{"formula": "reaction TaCl5(PH3)(g) + e⁻ → TaCl5⁺(g) + PH3(g) + 2e⁻", "xc": "r²SCAN-D4//ωB97X-D3(BJ)", "remark": "not checked against measurements", "thermodynamic threshold (T = 0 K) [eV]": 10.67}
{"formula": "isolated neutral K–Zr diatomic system", "case": "lowest-energy state found, with respect to the isolated atoms", "xc": "scalar-relativistic ωB97M-V", "remark": "not checked against measurements", "interaction energy at a separation of 1.2 Å [eV]": 61.82, "interaction energy at a separation of 1.3 Å [eV]": 42.65, "interaction energy at a separation of 1.4 Å [eV]": 29.74, "interaction energy at a separation of 1.5 Å [eV]": 20.63, "interaction energy at a separation of 1.6 Å [eV]": 14.25, "interaction energy at a separation of 1.8 Å [eV]": 6.703}
{"formula": "CH3CCHC(C)O(ads) → CH3CCHCC(ads) + O(ads) on the Mo(321) surface", "xc": "optB88-vdW//rev-vdW-DF2", "remark": "not checked against measurements", "energy change of the surface reaction, each species adsorbed on its own [eV]": -1.54}
{"formula": "O-covered TiN(111) (1 ML O in the sites the next N layer would occupy), 1/3 of the O carrying H", "case": "reaction O-H* + HfCp2Cl2 → O-Hf(C5H5)2Cl* + HCl (HfCp2Cl2 = dichlorobis(cyclopentadienyl)hafnium), 10 Pa gas pressure, 0.93 nm² cell", "xc": "transition-state theory on r²SCAN+rVV10", "remark": "not checked against measurements", "Arrhenius activation energy of the gaseous product's desorption step, 250 °C [eV]": 0.38, "log10(A_des / s⁻¹) for the gaseous product at 250 °C": 15.1, "log10 of the desorption rate constant of the gaseous product in s⁻¹ at 250 °C": 11.4}
{"formula": "SiO2(101) (α-cristobalite, 4.9 single silanols/nm²)", "case": "reaction O-H* + NbF5 → O-NbF4* + HF (first ligand exchange), computational cell spanning 1.63 nm^2", "xc": "transition-state theory on HSE06-D3(BJ)//r²SCAN+rVV10 with a ωB97M-V cluster correction", "remark": "r2SCAN+rVV10 missed its lab check on barriers; the products lie above the transition state", "lg(r/s⁻¹) per vacant site for reaction from the gas phase at 400 °C and 1 Torr": 4.1, "log_10 k(100 °C) for barrier crossing by the adsorbed reactant (k in s⁻¹)": 3.0, "log_10 k(200 °C) for barrier crossing by the adsorbed reactant (k in s⁻¹)": 4.8, "log_10 k(300 °C) for barrier crossing by the adsorbed reactant (k in s⁻¹)": 6.1, "log_10 k(400 °C) for barrier crossing by the adsorbed reactant (k in s⁻¹)": 6.9}
{"formula": "amorphous Al2O3 with 7.2 OH/nm²", "case": "(cyclopentadienyl)indium adsorbed, 1.11 nm² periodic slab model", "xc": "transition-state theory on ωB97M-V//r²SCAN+rVV10", "remark": "not checked against measurements; one patch of a glass that a learned potential made; the adsorbed molecule has a nearly broken bond; the slab has a lower form", "Arrhenius activation energy Ea,des for desorption of the intact molecule, T = 250 °C [eV]": 0.91, "lg(k_des/s⁻¹), molecular desorption, T = 150 °C": 5.9, "lg(k_des/s⁻¹), molecular desorption, T = 250 °C": 8.0, "lg(k_des/s⁻¹), molecular desorption, T = 350 °C": 9.4, "lg(k_des/s⁻¹), molecular desorption, T = 450 °C": 10.3}
{"formula": "third intermediate in the aqueous cleavage of the Si-N bond of Si(NHSiH3)2(NH2)-NHSiH3 (a cluster model of silicon nitride) by HF2⁻", "case": "3 further explicit waters, etchant at 1 mol/L, associative path; at this point: adduct", "xc": "B3LYP-D4/C-PCM", "Si–N distance to the leaving group [Å]": 2.043, "silicon–fluorine distance in the new bond [Å]": 1.735, "angle θ between the newly formed bond and the bond to the leaving group (LG) [degrees]": 179}
{"formula": "isolated neutral He–Hg diatomic system", "case": "lowest state found, impact parameter b = 0, vs. Ecm", "xc": "scalar-relativistic Hartree-Fock", "remark": "not checked against measurements", "internuclear separation at closest approach for E = 1000 eV [Å]": 0.3082, "internuclear separation at closest approach for E = 3000 eV [Å]": 0.1873}
{"formula": "CoSi2", "case": "open step along [11-2] on the (111) surface, fluorite structure, unreconstructed, terrace ending in a whole Si-Co-Si layer, one layer high, from the vicinal (375) surface with terraces 9.4 Å wide, second lowest-energy edge termination in PBEsol at midway chemical potentials, whose least coordinated atom is Si with 5 neighbours, stoichiometric, mean over the Si atoms with 6 neighbours within 2.76 Å", "xc": "DFT (PBEsol)", "displacement u⊥ from the bulk lattice site (normal to the vicinal plane, positive outwards) [Å]": -0.16, "average relative bond-length change Δd/d_bulk [%]": -2.5}
{"formula": "m-ZrO2", "case": "Cu replacing Zr, charge -2, spin 1/2, about C1 symmetry, nucleus: Zr with 7 O at 2.01 to 2.31 Å, 3.6 Å from the atom with the most spin", "xc": "PBEsol on HSE06 geometries", "remark": "hardly checked against measurements for such a metal; the isotropic part is numerically unsure by about 3 MHz; the isotropic part lacks core polarization", "⁹¹Zr isotropic hyperfine coupling constant [MHz]": -8.92}
{"formula": "HfO2:Si (Pca2₁, Si on 6.25% of cation sites)", "case": "no applied stress, one quasirandom Hf30Si2O64 supercell, lowest-energy route found for polarity inversion of 32 f.u., path unconstrained", "xc": "DFT (PBEsol)", "remark": "not checked against measurements; the path passes a structure below both polar states", "energy barrier to polarisation reversal, ΔEb [meV per formula unit]": 17.1}
{"formula": "Ir", "sg": "Fm-3m", "case": "Nb on Ir's site at the 1/2⟨110⟩ edge dislocation, b = 1/2⟨110⟩, line direction ⟨112⟩, slip plane (111), defect spacing of 9.4 Å along the line", "xc": "RPBE on PBEsol geometries", "remark": "the same calculation in r2SCAN missed its lab check in other metals", "defect–dislocation binding energy, positive for attraction [eV]": 0.62}
{"formula": "ALD surface step Al(CH3CH(CH2)CH3)Cl2* → AlCl2* + CH3CH(CH2)CH3* on the Al/Ni-terminated NiAl(110) slab", "xc": "rev-vdW-DF2", "Al-C separation at the saddle point for the dissociating bond [Å]": 2.87, "ν_imag of the transition state (magnitude, slab frozen) [cm-1]": 65, "Q_ads^TS (Bader, net) [e]": -0.29, "ZPE correction to the forward barrier [eV]": -0.02}
{"formula": "Mo(NH)I3 adsorbed on Mo/N-terminated β-Mo2N(001)", "xc": "optB88-vdW//rev-vdW-DF2", "remark": "the same calculation in rev-vdW-DF2 missed its lab check; the program warned about an electronic state; some starts fell apart, so it may be short-lived", "formation energy w.r.t. Mo(s) + HI(g) + NH3(g) + H2(g) [eV]": -6.34}
{"formula": "gaseous Ge(allyl)Me2", "case": "name: (allyl)dimethylgermanium", "xc": "ωB97M-V//ωB97X-D3(BJ)", "remark": "not checked against measurements", "adiabatic electron affinity [eV]": 1.43}
{"formula": "gaseous SiFCl", "case": "name: chlorofluorosilylene", "xc": "binary-encounter-Bethe (BEB) theory on Hartree-Fock orbitals with an ωB97M-V threshold", "remark": "not checked against measurements", "Maxwell-averaged electron ionisation rate coefficient ⟨σv⟩ at Te = 2 eV [m³/s]": 1.4e-16, "Maxwell-averaged electron ionisation rate coefficient ⟨σv⟩ at Te = 3 eV [m³/s]": 1.2e-15, "Maxwell-averaged electron ionisation rate coefficient ⟨σv⟩ at Te = 5 eV [m³/s]": 8.6e-15, "Maxwell-averaged electron ionisation rate coefficient ⟨σv⟩ at Te = 10 eV [m³/s]": 4.6e-14}
{"formula": "HN(CH3)2(ads) → CH3NHCH2(ads) + H(ads) on the W(110) surface", "xc": "r²SCAN+rVV10//rev-vdW-DF2", "remark": "the same calculation in rev-vdW-DF2 missed its lab check", "transition-state energy relative to the adsorbed reactant [eV]": 0.59, "apparent activation energy relative to the gas-phase reactant [eV]": -0.97}
{"formula": "2H-MoS2 (P63/mmc) with Nb on 2% of the Mo sites (3.7×10²⁰ cm⁻³)", "case": "bulk layered crystal, periodic array of neutral dopants, at the undoped r2SCAN+rVV10 lattice, no spin-orbit coupling", "xc": "TASK on r²SCAN+rVV10 geometries", "remark": "the same calculation in HSE06 missed its lab check; the band edge that is followed isn't the host's outermost in this method", "calculated shift in band-gap energy when the undoped host is given as many holes, balanced by a uniform negative background charge [eV]": 0.003}
{"formula": "GaAs", "case": "Re replacing Ga, spin-polarized, total moment 1 μB at charge state +1 and 0 μB at charge state 0", "xc": "hybrid DFT (HSE06)", "ΔQ (+1/0) [amu^½ Å]": 1.04, "ΔR_max between charge states +1 and 0 [Å]": 0.04}
{"formula": "indium gallium oxide (amorphous, 3 In per 1 Ga)", "case": "In atom (bonded to 5 O at 2.11 to 2.18 Å), melt-quench model no. 2, without defects", "xc": "DFT (r2SCAN)", "remark": "such values missed their lab check, which had only other elements; a learned potential made the glass; the sign means little, as η is near 1", "quadrupole coupling constant C_Q of ¹¹⁵In [MHz]": -185, "EFG asymmetry parameter η": 0.96}
{"formula": "gas-phase ion-pair formation e⁻ + GeMe(OH) → GeMe⁺ + OH⁻ + e⁻", "xc": "ωB97M-V//ωB97X-D3(BJ)", "remark": "not checked against measurements", "thermodynamic threshold (T = 0 K) [eV]": 9.57}
{"formula": "gas-phase dissociation SiH3(NEt2)⁺ → SiH3 + NEt2⁺ (rearranged)", "xc": "ωB97M-V//ωB97X-D3(BJ)", "remark": "not checked against measurements", "ΔE_diss(0 K) [eV]": 1.02}
{"formula": "Ag", "sg": "Fm-3m", "case": "substitutional Ga, supercell with 108 lattice sites", "xc": "DFT (r2SCAN)", "Ga Bader charge [e]": 0.27, "nearest Ga–Ag separation [Å]": 2.89, "distance of the gallium atom from its nominal lattice position [Å]": 0.00, "Ga coordination number (CN)": 12, "trace of the relaxation volume tensor [Å^3]": -2.1, "one-third of the trace of the elastic dipole tensor [eV]": -1.4}
{"formula": "aluminum at the Σ13 (320) symmetric tilt boundary about the [001] axis in fcc copper", "case": "on Cu sites, solute coverage 1.45 atoms/nm²", "xc": "PBEsol + Landauer transport", "remark": "the same calculation in r2SCAN missed its lab check on pure metals' clean boundaries; may not be converged", "additional specific resistance due to the solute [fΩ m²]": -0.001, "specific resistance (resistance × area) [fΩ m²]": 0.114, "average electron reflection coefficient [%]": 11.8, "ballistic Landauer conductance per unit area [×10¹⁵ S/m²]": 1.029}
{"formula": "intermediate in the aqueous oxidation of the Ge-Si bond of Ge(SiH3)(OH)2-SiH3 (a cluster model of SiGe) by H2O2 with HCl", "case": "3 further explicit waters, etchant at 1 mol/L, its parts already together, multistep oxidation; at this point: with the bond broken and nothing in its place", "xc": "ωB97M-V/SMD//B3LYP-D4", "charge of the central Ge in Knizia's intrinsic atomic orbital scheme [e]": 0.45, "IAO atomic charge on the departing Si atom [e]": 1.01}
{"formula": "aqueous cleavage of the Hf-O bond of Hf(OH)3-OZr(OH)3 (a cluster model of doped or mixed HfO2) by HF", "case": "3 additional explicit H₂O, etchant at 1 mol L⁻¹, path starting with binding of the new group at the metal center", "xc": "PBE0-D3(BJ)/SMD//B3LYP-D4", "remark": "this method missed its lab check; includes the metal's uptake of water; the metal may hold too few waters; forms with a further bridge, which can be much lower, were left out", "ΔG of the reactant complex vs. separated reactants (25 °C) [kJ/mol]": -57.8, "activation free energy from the separated reactants to the first transition state (Hf–F bond formation) at 25 °C [kJ/mol]": -36.4, "Gibbs energy with respect to the infinitely separated reactants of the intermediate with the bond intact and a new group other than water coordinated to the metal at 25 °C [kJ/mol]": -105.3, "Gibbs free energy change ΔG on going from the separated reactants to the second TS (Hf–O scission) at 25 °C [kJ/mol]": -46.8, "free energy of the product complex with respect to the isolated reactants at 25 °C [kJ/mol]": -68.6}
{"formula": "isolated neutral Sn–Xe diatomic system", "case": "lowest-energy spin-unrestricted solution found", "xc": "scalar-relativistic r²SCAN", "difference between the numbers of majority- and minority-spin electrons at 2.8 Å": 2, "difference between the numbers of majority- and minority-spin electrons at 3 Å": 2, "difference between the numbers of majority- and minority-spin electrons at 3.25 Å": 2}
{"formula": "AlMe3 adsorbed on bare wurtzite ZnO(10-10)", "case": "adsorbed without dissociation, 0.75/nm²", "xc": "ωB97M-V//r²SCAN+rVV10", "remark": "not checked against measurements; counts from the monomer, though the vapour can be largely dimers; at best metastable, as a reacted form is lower in r2SCAN+rVV10", "adsorption energy (negative if bound) [eV]": -2.50}
{"formula": "monoclinic HfO2", "case": "Li replacing Hf, direction-averaged, defect charge -3, carrier-phonon scattering not included", "xc": "HSE06 (partly with r²SCAN force constants) + T-matrix and Boltzmann transport", "remark": "the same calculation in r2SCAN missed its lab check on dopants that give free carriers; the defect's scattering is probably a little low; the host's anharmonic force constants fit less well than usual; rough, as an atom is too loosely held to be harmonic", "lattice thermal conductivity κL (300 K, 1e17 defects/cm³) [W m-1 K-1]": 13.0, "lattice thermal conductivity at 300 K for a defect concentration of 1 × 10¹⁸ cm⁻³ [W m-1 K-1]": 13.0, "300 K lattice thermal conductivity at a defect density of 1E19 cm-3 [W m-1 K-1]": 12.4, "lattice contribution to the thermal conductivity at 300 K with 1 × 10²⁰ defects per cm³ [W m-1 K-1]": 9.27, "phonon thermal conductivity at 300 K and a defect density of 1 × 10²¹ cm⁻³ [W m-1 K-1]": 4.25}
{"formula": "gas-phase dissociative ionization e⁻ + TaCl4(SMe) → TaCl3(SMe)⁺ + Cl + 2 e⁻", "xc": "B2GP-PLYP-D3(BJ)//ωB97X-D3(BJ)", "remark": "not checked against measurements", "thermodynamic threshold (T = 0 K) [eV]": 10.53}
{"formula": "HF2⁻ attack on SiH3-OH in aqueous solution with Si–O bond cleavage", "case": "3 added explicit waters, c(etchant) = 1 mol/L, along the associative path", "xc": "PBE0-D3(BJ)/SMD//B3LYP-D4", "remark": "this method missed its lab check; no saddle was found, so a constrained structure stands in for it", "G_rel of the 3rd TS (Si-O bond-breaking step, T = 25 °C, zero at isolated reactants) [kJ/mol]": 31.3}
{"formula": "C11b MoSi2(110) / CsCl-type IrAl(110) junction", "case": "written bottom/top, 8:11 surface unit cells matched, mismatch strain up to 2%, each crystal twisted by 13° from the previous one (close-packed rows)", "xc": "LAK + Landauer transport", "remark": "the same calculation in r2SCAN missed its lab check on sharp joins of pure metals; an idealized interface; sensitive to the cell, as the crystal has few channels", "specific resistance (resistance × area) [fΩ m²]": 26.9, "average reflected fraction of electrons incident from the lower MoSi2 crystal [%]": 70.4, "mean electron reflection probability, upper IrAl side [%]": 89.8, "ballistic Landauer conductance per unit area [×10¹⁵ S/m²]": 0.02979}